Calculated properties

crystal & space group & case & functional & remark & result \\
\hline
Ca3GaAs3 & Pnma & holes & r2SCAN with spin–orbit coupling & The undoped crystal's own electrons and holes change the coefficient by 10 μV/K or more up to 10¹⁹ per cm³ at 900 K, and the second set's often at heavier doping and lower temperature too. Those values hang on the gap, and on giving electrons and holes the same relaxation time. r2SCAN usually makes a gap too narrow. HSE06 gives these bands a gap of 0.95 eV & S at carrier concentration 1e+18 cm⁻³ and T = 900 K 11 μV/K; S at carrier concentration 1e+19 cm⁻³ and T = 900 K 363 μV/K; S at carrier concentration 1e+20 cm⁻³ and T = 900 K 208 μV/K; S at carrier concentration 1e+21 cm⁻³ and T = 900 K 79 μV/K \\
CaAl2Se4 & Cccm & holes & HSE06 with spin–orbit coupling & - & S at carrier concentration 1e+18 cm⁻³ and T = 600 K 672 μV/K; S at carrier concentration 1e+19 cm⁻³ and T = 600 K 474 μV/K; S at carrier concentration 1e+20 cm⁻³ and T = 600 K 281 μV/K; S at carrier concentration 1e+21 cm⁻³ and T = 600 K 112 μV/K \\
AsAuCaSr & F$\bar{4}$3m, #216 & - & r2SCAN+rVV10 & - & average phonon frequency of the Sr atoms 116 cm^-1; average phonon frequency of the Ca atoms 146 cm^-1; average phonon frequency of the Au atoms 48 cm^-1; average phonon frequency of the As atoms 114 cm^-1 \\
BiB2O4(OH) & P31 & - & r2SCAN & - & lattice vibrational free energy at 50 K 127 meV per atom; lattice vibrational free energy at 100 K 126 meV per atom; lattice vibrational free energy at 200 K 119 meV per atom; lattice vibrational free energy at 298 K 107 meV per atom; lattice vibrational free energy at 600 K 44 meV per atom; lattice vibrational free energy at 1000 K -87 meV per atom \\
C$_{4}$HfZr$_{3}$ & Pm$\bar{3}$m, #221 & - & r2SCAN & - & Hf root mean square displacement (1D RMSD) at 0 K 0.026 Å; Zr root mean square displacement (1D RMSD) at 0 K 0.030 Å; C root mean square displacement (1D RMSD) at 0 K 0.052 Å \\
brannerite-type O$_{6}$V$_{2}$Zn & C2/m, #12 & XPS O 1s signal, reference: IrO2, in space group 136 & r2SCAN & - & core-electron binding energy (CEBE) measured from the VB top 528.12 eV; core-electron binding energy shift (ΔCEBE) -1.88 eV; initial-state contribution to the core-level shift -2.84 eV; screening correction to the initial-state core-level shift 0.96 eV \\
ErFS & P4/nmm, #129 & at 300 kelvin & r2SCAN & - & a-axis lattice thermal conductivity 5.4 W m⁻¹ K⁻¹; b-axis lattice thermal conductivity 5.4 W m⁻¹ K⁻¹; κ$_{lat}$ (c axis) 4.2 W m⁻¹ K⁻¹ \\
MgCrBO4 & Pnma & at 300 K & r2SCAN+U & - & median phonon mean free path for heat conduction 52 nm; median group velocity of heat-carrying phonons 4.9 km s⁻¹; median relaxation time of heat-carrying phonons 9.8 ps \\
Cu$_{2}$S$_{3}$Sr$_{2}$ & C2/m, #12 & hole transport & HSE06 with spin–orbit coupling & - & maximum PF/τ at 300 K 15 ×10¹⁰ W/(m K² s); maximum PF/τ at 600 K 36 ×10¹⁰ W/(m K² s); maximum PF/τ at 900 K 52 ×10¹⁰ W/(m K² s) \\
CuCoFeF6 & P42nm & - & r2SCAN+U & - & Cu root mean square displacement (1D RMSD) at 0 K 0.043 Å; Co root mean square displacement (1D RMSD) at 0 K 0.042 Å; Fe root mean square displacement (1D RMSD) at 0 K 0.043 Å; F root mean square displacement (1D RMSD) at 0 K 0.065 Å \\
CuSnTm & P6$_{3}$/mmc, #194 & hole transport & r2SCAN with spin–orbit coupling & The undoped crystal's own electrons and holes change the coefficient by 10 μV/K or more up to 10²¹ per cm³ at 300 K, up to 10²¹ at 600 K and up to 10²¹ at 900 K, and the second set's often at heavier doping and lower temperature too. Those values, of which some even have their sign reversed, hang on the overlap, and on giving electrons and holes the same relaxation time. r2SCAN can close a real gap. In the DFT code and without spin-orbit coupling, HSE06 gives these bands no gap & S at carrier concentration 1e+18 cm⁻³ and T = 900 K -5 μV/K; S at carrier concentration 1e+19 cm⁻³ and T = 900 K -5 μV/K; S at carrier concentration 1e+20 cm⁻³ and T = 900 K -5 μV/K; S at carrier concentration 1e+21 cm⁻³ and T = 900 K -3 μV/K \\
B$_{12}$H$_{12}$K$_{2}$ & Fm$\bar{3}$, #202 & - & r2SCAN & - & K root mean square displacement (1D RMSD) at 298 K 0.180 Å; B root mean square displacement (1D RMSD) at 298 K 0.152 Å; H root mean square displacement (1D RMSD) at 298 K 0.211 Å \\